Crystal, Symmetry, Method, Computed band gap [eV]
Ta2Ir2GaAs, I-42d, DFT-HSE06, 1.43
HfZr2WC4, P6_3/mmc, DFT-r2SCAN, 0.00